First-principles data

Formula & Symmetry & Case & Theory & Remark & Specific surface energy [J/m2] \\
\hline
(11-20)-oriented PbAgDy surface & P6_3mc & 4.8 Å thick layer & DFT-PBEsol & - & 0.95 \\
InNbO4 & C2/m & (110) surface, 11.1 Å film & MACE-MPA-0 (machine-learned potential) & - & 0.58 \\
(010)-oriented InLa2 surface & Pnma & 11.1 Å thick layer & HSEsol & doubtful: it includes the strain energy of another functional's geometry & 0.91 \\
(100)-oriented InAu3Sb2 surface & I4/mmm & 4.0 Å thick layer & BEEF-vdW & doubtful: it includes the strain energy of another functional's geometry & 0.37 \\
CoGa2Al6 & P-62m & (10-10) surface, 17.8 Å film & DFT (LDA) & doubtful: it includes the strain energy of another functional's geometry & 1.11 \\
(100)-oriented ZnLaAs2 surface & P4/nmm & 8.1 Å thick layer & DFT-HSE06 & doubtful: it includes the strain energy of another functional's geometry & 0.54 \\
(110)-oriented Pd3HfSc2Ge3 surface & Amm2 & 5.5 Å thick layer & DFT-HSE06 & doubtful: it includes the strain energy of another functional's geometry & 1.89 \\
AgSn2Bi & Cmcm & (001) surface, 8.5 Å film & DFT-PBEsol & - & 0.56 \\
(100)-oriented MgCa2AsSb surface & Cmc2_1 & 4.4 Å thick layer & DFT-HSE06 & - & 0.70 \\
(100)-oriented ordered Ga0.8Al0.2As surface & I-4 & 9.0 Å thick layer & DFT-PBEsol & - & 0.97 \\
(11-20)-oriented GdRbO2 surface & R-3m & 7.0 Å thick layer & DFT-PBEsol & - & 0.88 \\
(11-20)-oriented ordered In0.75Ga0.25P0.25Sb0.75 surface & R3m & 4.4 Å thick layer & DFT-r2SCAN & - & 0.39 \\